Computed values

compound	case	functional	remark	result
β-Si3N4(0001) with 6.0 NH2/nm² and 6.0 NH/nm²	band of the free N-H stretch of hydrogen-bonded NH2 bonded to Hf and Si (one mode per cell) at the reacting site after the step N-HfCl2(NH2)* + NH3 → N-HfCl(NH2)2* + HCl (earlier: HfCl4 binds at N-H and loses Cl as HCl, then NH3 replaces the grafted group's Cl with NH2, releasing HCl), 1.5 nm² cell	DFT (PBEsol)	the product may have lower forms	average length of the stretching bonds 1.029 angstrom
α-cristobalite SiO2(101) with 4.9 single silanols per nm²	band of the symmetric Al-C stretch of CH3 bonded to Al (the lower in wavenumber of 2 such; one mode per cell) at the reacting site after the step O-SiMe3* + Al2Me6 → O-Al2Me5* + SiMe4 (earlier: SiMe3(NMe2) binds at O-H and loses NMe2 as HNMe2), 1.6 nm² cell	r²SCAN+rVV10	the product may have lower forms	average length of the stretching bonds 1.959 angstrom; interatomic force constant along the bond axis, from the Cartesian Hessian 12.0 eV/Å²
hydroxylated α-Al2O3(1-102) with terminal and bridging OH densities of 4.1 and 4.1 nm⁻²	band of the O-H stretch of hydrogen-bonded OH bonded to three Al (the highest in wavenumber of 3 such; one mode per cell) at the reacting site after the step O-H* + SiMe3(NMe2) → O-SiMe3* + HNMe2, 1.2 nm² cell	rev-vdW-DF2	the product may have lower forms	average length of the stretching bonds 1.025 angstrom
InGaZnO4 (amorphous, surface OH: 6.9 nm⁻²)	band of the antisymmetric C-H stretch of CH3 bonded to Si (4 modes per cell) at the reacting site before the step O-H* + O-SiMe2(NMe2)* → (O)2SiMe2* + HNMe2 (earlier: SiMe2(NMe2)2 binds at O-H and loses NMe2 as HNMe2), 1.2 nm² cell	DFT (PBEsol)	one small patch, and a learned potential made the glass	average length of the stretching bonds 1.104 angstrom
adsorbate-free Mo(110)	band of the C-H stretch of CH bonded to two C and two Mo (the higher in wavenumber of 2 such; one mode per cell) at the reacting site after the step C5H5* → C5H4* + H* (earlier: Cp is adsorbed alone), 1.1 nm² cell	r²SCAN+rVV10	the product may have lower forms	average length of the stretching bonds 1.106 angstrom; interatomic force constant along the bond axis, from the Cartesian Hessian 27.2 eV/Å²
Ru(0001) with a (2×2) O adlayer at quarter-monolayer coverage in hcp hollows	band of the C-C stretch of CH bonded to two C and Pt (mixed with the bend of CH bonded to two C and Pt; the 2nd highest in wavenumber of 4 such; one mode per cell) at the reacting site after the step Pt(MeCp)Me3 → C9H15Pt* + H* (Pt(MeCp)Me3 dissociates at a C-H bond of the ring's methyl), 1.0 nm² cell	DFT (PBEsol)	the product may have lower forms	average length of the stretching bonds 1.426 angstrom
HfO2(-111) (monoclinic, hydroxylated, terminal OH 2.3/nm², bridging OH 2.3/nm²)	band of the O-H stretch of hydrogen-bonded OH bonded to two Hf (2 modes per cell) at the reacting site before the step O-H* + SiH3(NSi2H6) → O-SiH3* + disilazane, 1.3 nm² cell	r²SCAN+rVV10	-	average length of the stretching bonds 0.997 angstrom; interatomic force constant along the bond axis, from the Cartesian Hessian 34.0 eV/Å²; length of the H···O hydrogen bond 1.73 angstrom
adsorbate-free Al(111)	band of the C-C stretch of CH bonded to two C (mixed with the bend of CH bonded to two C; the 3rd highest in wavenumber of 4 such; one mode per cell) at the reacting site after the step RuCp2 → Ru(C5H5)* + C5H5*, 1.1 nm² cell	rev-vdW-DF2	the product may have lower forms	average length of the stretching bonds 1.423 angstrom
fully OH-covered Si-face 4H-SiC(0001) surface (one OH on each surface Si)	band of the Si-O stretch of OH bonded to Si (mixed with the motion of the slab's own bonds; bend of OH bonded to Si; 7 modes per cell) at the reacting site after the step O-H* + MoO2Cl2 → O-MoO2Cl* + HCl, 1.0 nm² cell	DFT (PBEsol)	an idealized termination; the product may have lower forms	average length of the stretching bonds 1.660 angstrom
Ge(100)-(2×1), with one OH and one H on each dimer, and every OH on the same side of the row	band of the Ge-O stretch of OH bonded to Ge (3 modes per cell) at the reacting site before the step O-H* + Hf(NEtMe)4 → O-Hf(NEtMe)3* + HNEtMe, 1.3 nm² cell	r²SCAN+rVV10	-	average length of the stretching bonds 1.808 angstrom; interatomic force constant along the bond axis, from the Cartesian Hessian 19.1 eV/Å²